{"formula": "Sr2Zn3CdO6", "sg": "C2", "xc": "r2SCAN+D3(BJ)", "remark": "doubtful: it includes the strain energy of another functional's geometry", "formation enthalpy [eV atom⁻¹]": -2.02}
{"formula": "Be₂PN₃", "sg": "Cmc2₁", "xc": "DFT (LDA)", "hole conductivity effective mass (directional harmonic mean) [m_0]": 0.967}
{"formula": "Ta₂Ti₄C₃N₃", "sg": "P3m1", "xc": "DFT (PBEsol)", "wavenumber of the lowest-lying optical phonon at the Brillouin zone centre (negative if imaginary) [cm^-1]": 75.16, "ρab (phonon-limited, 300 K) [μΩ·cm]": 42.81, "ρc (phonon-limited, 300 K) [μΩ·cm]": 35.33, "electron-phonon coupling strength λ": 0.500, "conduction-electron mean free path at room temperature [nm]": 4.904}
{"formula": "Ga3AlAsSb3", "sg": "P3m1", "case": "-3% uniaxial strain along [11-20], other dimensions held", "xc": "PET-OMAD-S (machine-learned potential)", "strain energy per atom [meV/atom]": 7.405, "uniaxial stress σ (positive in tension) [GPa]": -2.932}
{"formula": "NaCaAt3", "sg": "P63/mmc", "case": "at 2 GPa", "xc": "hybrid DFT (HSE06)", "calculated minimum direct band gap [eV]": 2.341}
{"formula": "CuAu-ordered CuAlSe₂", "sg": "P4̄m2", "case": "-1.6% uniaxial strain along [110]", "xc": "GW (G0W0@HSE06)", "remark": "doubtful: the cell may not be fully relaxed", "calculated band gap [eV]": 2.38, "measured": "unstrained CuAlSe2 (chalcopyrite, I-42d): band gap 2.67 eV"}
{"formula": "ordered GaSe₁.₇₅S₀.₂₅", "sg": "P1", "xc": "PET-OMAD-S (machine-learned potential)", "average volume per atom [Å^3/atom]": 23.9}
{"formula": "Tl₂HSeBr", "sg": "P2₁/m", "case": "+2.4% biaxial strain in the (001) plane", "xc": "r2SCAN+rVV10", "calculated band gap [eV]": 1.76}
{"formula": "GaSb4As5", "sg": "Cm", "xc": "HISS", "calculated minimum direct band gap [eV]": 1.756, "hole conductivity effective mass (directional harmonic mean) [m_0]": 0.656}
{"formula": "CaZrBi2", "sg": "R-3m", "case": "+2.4% uniaxial strain along [1-100]", "xc": "HSE12s", "wavenumber of the lowest-lying optical phonon at the Brillouin zone centre (negative if imaginary) [cm^-1]": 87.06}
{"formula": "ordered Hf₀.₅Zr₀.₅Ge", "sg": "R3̄m", "xc": "DFT (PBEsol)", "density of states within about 0.2 eV of the Fermi energy [states/eV per atom]": 0.252, "average Fermi velocity [10⁵ m/s]": 4.837, "Hill shear modulus [GPa]": 50.35, "E_Hill [GPa]": 132.8, "second-order elastic constant C11 [GPa]": 189.0, "second-order elastic constant C12 [GPa]": 71.00}
{"formula": "ordered Mg₀.₅Cd₀.₅Se", "sg": "R3m", "xc": "DFT (PBEsol)", "average volume per atom [Å^3/atom]": 27.1}